First-principles data

crystal	space group	case	theory	remark	result
BeP2	C2/c	Se on P's site, site 8f at 0.17 0.06 0.92	HSE06	further charges may be stable	(0/1+) level relative to the valence band maximum 1.12 eV; (0/1+) level's depth below the conduction band minimum 0.43 eV
SrCu2GeS4	P3221, No. 154	germanium-site antimony	HSE06	-	(0/1+) level relative to the valence band maximum 1.26 eV; (0/1+) level's depth below the conduction band minimum 1.12 eV; (1−/0) level relative to the valence band maximum 1.37 eV; (1−/0) level's depth below the conduction band minimum 1.02 eV
orthorhombic Sb2Se3	Pnma	interstitial Se	HSE06	-	(3+/4+) level relative to the valence band maximum 0.07 eV; (3+/4+) level's depth below the conduction band minimum 1.33 eV; (2+/3+) level relative to the valence band maximum 0.38 eV; (2+/3+) level's depth below the conduction band minimum 1.02 eV; (0/2+) level relative to the valence band maximum 0.65 eV; (0/2+) level's depth below the conduction band minimum 0.76 eV
ZrS3	P21/m	As on S's site, site 2e at 0.03 0.25 0.83	HSE06	-	(1−/0) level relative to the valence band maximum 1.33 eV; (1−/0) level's depth below the conduction band minimum 0.65 eV
fergusonite lutetium niobate	C2/c, No. 15	oxygen-site nitrogen, site 8f at 0.25 0.03 0.79	HSE06	-	(2+/3+) level relative to the valence band maximum 1.16 eV; (2+/3+) level's depth below the conduction band minimum 4.06 eV
zircon-type hafnium silicate	-	silicon-site aluminum	r2SCAN with HSE06 band edges	further charges may be stable	(1−/0) level relative to the valence band maximum 1.15 eV; (1−/0) level's depth below the conduction band minimum 6.09 eV
TeSeO4	Cc, No. 9	oxygen monovacancy, site 4a at 0.5 0.25 0.82	r2SCAN with HSE06 band edges	-	(2−/1−) level relative to the valence band maximum 3.59 eV; (2−/1−) level's depth below the conduction band minimum 0.60 eV
Ba2BiInSe5	Cmc21	Mg on In's site	HSE06	-	(1−/1+) level relative to the valence band maximum 0.38 eV; (1−/1+) level's depth below the conduction band minimum 1.40 eV
CoBO3	R-3c, No. 167	cobalt interstitial	HSE06	-	(1+/2+) level relative to the valence band maximum 1.68 eV; (1+/2+) level's depth below the conduction band minimum 1.58 eV; (0/1+) level relative to the valence band maximum 1.81 eV; (0/1+) level's depth below the conduction band minimum 1.46 eV; (1−/0) level relative to the valence band maximum 3.27 eV; (1−/0) level's depth below the conduction band minimum 0.00 eV
CaLaAgTe3 (calcium lanthanum silver telluride)	P21/m, No. 11	calcium-on-silver antisite	HSE06	-	(0/1+) level relative to the valence band maximum 1.23 eV; (0/1+) level's depth below the conduction band minimum 0.03 eV
Ga2GeTe	I-42d, No. 122	tellurium-on-gallium antisite	DD-RSH-CAM	-	(0/1+) level relative to the valence band maximum 0.25 eV; (0/1+) level's depth below the conduction band minimum 1.01 eV; (1−/0) level relative to the valence band maximum 0.59 eV; (1−/0) level's depth below the conduction band minimum 0.67 eV
stannite-type CuZn2InSe4	-	zinc-site lithium	r2SCAN with HSE06 band edges	-	(1−/0) level relative to the valence band maximum 0.06 eV; (1−/0) level's depth below the conduction band minimum 1.37 eV
Ga4SnSb2Se	I-42m, No. 121	selenium-on-antimony antisite	HSE06	-	(0/1+) level relative to the valence band maximum 0.67 eV; (0/1+) level's depth below the conduction band minimum 0.00 eV
wurtzite beryllium oxide	P63mc, No. 186	oxygen interstitial	HSE06	-	(0/1+) level relative to the valence band maximum 1.09 eV; (0/1+) level's depth below the conduction band minimum 8.49 eV; (2−/0) level relative to the valence band maximum 5.69 eV; (2−/0) level's depth below the conduction band minimum 3.88 eV
Mg2C	Fm-3m	interstitial Mg	r2SCAN with HSE06 band edges	further charges may be stable	(1+/2+) level relative to the valence band maximum 1.33 eV; (1+/2+) level's depth below the conduction band minimum 0.06 eV; (0/1+) level relative to the valence band maximum 1.38 eV; (0/1+) level's depth below the conduction band minimum 0.02 eV
BiBO3	P21/c	C on O's site, site 4e at 0.43 0.61 0.33	HSE06	-	(2−/0) level relative to the valence band maximum 2.37 eV; (2−/0) level's depth below the conduction band minimum 2.06 eV
Ti2SnO6 (titanium tin oxide)	P-31m, No. 162	titanium-on-tin antisite	HSE06	further charges may be stable	(0/4+) level relative to the valence band maximum 1.00 eV; (0/4+) level's depth below the conduction band minimum 2.47 eV
La3CuO2S3	Pnma, No. 62	sulfur-site fluorine, site 4c at 0.09 0.25 0.43	r2SCAN with HSE06 band edges	-	(0/1+) level relative to the valence band maximum 1.79 eV; (0/1+) level's depth below the conduction band minimum 0.03 eV
CuHg2InS4 (copper mercury indium sulfide)	Pmn21, No. 31	indium-site magnesium	HSE06	-	(1−/0) level relative to the valence band maximum 0.03 eV; (1−/0) level's depth below the conduction band minimum 0.69 eV
LiTbSe2 (lithium terbium selenide)	R-3m, No. 166	lithium interstitial	DD-RSH-CAM	4f levels left out	(0/1+) level relative to the valence band maximum 2.64 eV; (0/1+) level's depth below the conduction band minimum 0.02 eV
α-Al2O3	R-3c	Mg on Al's site next to Si on Al's site	r²SCAN	some electrons of Mg_Al–Si_Al(-4) may be the host's own	(4−/2−) level relative to the valence band maximum 7.36 eV
MgCdZn2Te4 (magnesium cadmium zinc telluride)	I-42m, No. 121	zinc monovacancy	HSE06	further charges may be stable	(0/2+) level relative to the valence band maximum 0.15 eV; (0/2+) level's depth below the conduction band minimum 2.08 eV; (2−/0) level relative to the valence band maximum 0.70 eV; (2−/0) level's depth below the conduction band minimum 1.54 eV
zinc oxide (ZnO)	-	complex formed by oxygen-site sulfur and oxygen-site sulfur	r²SCAN	-	(0/2+) level relative to the valence band maximum -0.35 eV
Ca3AlN3 (calcium aluminum nitride)	P21/c, No. 14	calcium-site lithium, site 4e at 0.35 0.72 0.8	DD-RSH-CAM	further charges may be stable	(0/1+) level relative to the valence band maximum 0.39 eV; (0/1+) level's depth below the conduction band minimum 3.64 eV; (1−/0) level relative to the valence band maximum 0.97 eV; (1−/0) level's depth below the conduction band minimum 3.07 eV
rutile germania	-	germanium-site arsenic	PBE0	-	(1−/1+) level relative to the valence band maximum 4.00 eV
h-BN	P63/mmc	N vacancy	DD-RSH-CAM	-	(0/1+) level relative to the valence band maximum 4.07 eV; (0/1+) level's depth below the conduction band minimum 2.67 eV; (1−/0) level relative to the valence band maximum 5.19 eV; (1−/0) level's depth below the conduction band minimum 1.54 eV
CsAgO (cesium silver oxide)	I4/mmm, No. 139	oxygen monovacancy	HSE06	further charges may be stable	(0/1+) level relative to the valence band maximum 0.74 eV; (0/1+) level's depth below the conduction band minimum 2.00 eV
SrY2S4 (strontium yttrium sulfide)	Pnma, No. 62	sulfur-site nitrogen, site 4c at 0.48 0.25 0.28	r2SCAN with HSE06 band edges	-	(2+/3+) level relative to the valence band maximum 0.25 eV; (2+/3+) level's depth below the conduction band minimum 2.52 eV
BaY2Te4 (barium yttrium telluride)	Pnma, No. 62	barium interstitial	HSE06	further charges may be stable	(1+/2+) level relative to the valence band maximum 1.30 eV; (1+/2+) level's depth below the conduction band minimum 0.11 eV; (0/1+) level relative to the valence band maximum 1.38 eV; (0/1+) level's depth below the conduction band minimum 0.03 eV
CuScS2	P3m1	Cu vacancy	HSE06	-	(1−/0) level relative to the valence band maximum 0.03 eV; (1−/0) level's depth below the conduction band minimum 1.86 eV
Cu2BeSiS4	I-42m, No. 121	copper-site magnesium	HSE06	-	(1−/1+) level relative to the valence band maximum 2.19 eV; (1−/1+) level's depth below the conduction band minimum 0.52 eV
CaAcAgTe3 (calcium actinium silver telluride)	P21/m, No. 11	hydrogen interstitial	r2SCAN+rVV10 with HSE06 band edges	further charges may be stable	(1−/1+) level relative to the valence band maximum 0.92 eV; (1−/1+) level's depth below the conduction band minimum 0.56 eV